{"compound": "AgGaAl2P2S2", "space_group": "Pmc21", "system": "carriers: holes", "method": "HSE06 with spin-orbit coupling where it matters, averaged at 300 K, over all directions", "mean hole mass in HSE06 [mₑ]": 0.59}
{"compound": "Ba2MgTe3", "space_group": "Pnma", "method": "r2SCAN+rVV10", "net magnetic moment [μB/atom]": 0.00}
{"compound": "tetragonal AlSbO4", "space_group": "I41md", "method": "r2SCAN+rVV10", "net magnetic moment [μB/atom]": 0.00}
{"compound": "orthorhombic CaGe3", "space_group": "Cmcm", "system": "dilute solid solution of gallium", "method": "r2SCAN meta-GGA", "heat of solution of Ga [eV]": -0.07, "heat of solution of Ga at saturation [eV]": 0.16, "change of volume by one atom of Ga [Å³]": 2.2, "excess of the heat at saturation over that from the element [eV]": 0.22}
{"compound": "BaSrCa4Ru8Si8", "space_group": "Amm2", "method": "r2SCAN meta-GGA", "bulk modulus [GPa]": 45}
{"compound": "tetragonal TaAgRb2O4(100) surface", "space_group": "P4/mmm", "method": "r2SCAN meta-GGA", "surface energy [J/m2]": 0.57}
{"compound": "InGaSb2", "space_group": "Pna21", "system": "(010) surface", "method": "r2SCAN meta-GGA", "surface energy [J/m2]": 0.43}
{"compound": "monoclinic InCdAgSe3", "space_group": "Cm", "system": "H_{i}", "method": "the study of a defect (r2SCAN+rVV10, against HSE06's band edges)", "defect's formation energy in mid-gap, under the growth that favours it [eV]": 1.15}
{"compound": "cubic NdB3C3(221) surface", "space_group": "Pm-3n", "method": "r2SCAN meta-GGA", "remark": "may be polar", "surface energy [J/m2]": 1.02}
{"compound": "rhombohedral WTaTiZrN5", "space_group": "R3m", "method": "r2SCAN meta-GGA", "net magnetic moment [μB/atom]": 0.00}
{"compound": "hexagonal Y4SrSi3O13(10-12) surface", "space_group": "P-6", "method": "r2SCAN meta-GGA", "surface energy [J/m2]": 1.18}
{"compound": "orthorhombic FeMn2O5", "space_group": "Cmcm", "method": "r2SCAN meta-GGA", "largest atomic moment [μB]": 3.72, "magnetisation [T]": 0.27, "size of the spin polarisation at Fermi level [%]": 100, "lead of parallel spins over the best other order [meV per magnetic atom]": -87}
{"compound": "cubic ZnCo2W", "space_group": "Fm-3m", "method": "r2SCAN meta-GGA", "density [g/cm³]": 12.37, "energy above competing phases [meV/atom]": 69, "cohesive energy [eV/atom]": 4.68, "states at Fermi level [per eV per atom]": 0.21}
{"compound": "orthorhombic CoMnNb(103) surface", "space_group": "Imma", "method": "r2SCAN meta-GGA", "surface energy [J/m2]": 2.55}
{"compound": "rhombohedral Cs2Zr9C6Bi2Te2", "space_group": "R-3", "method": "DFT (PBEsol)", "formation energy [eV/atom]": -0.84}
{"compound": "α-BiB3O6", "method": "HSE06+D3", "net magnetic moment [μB/atom]": 0.00}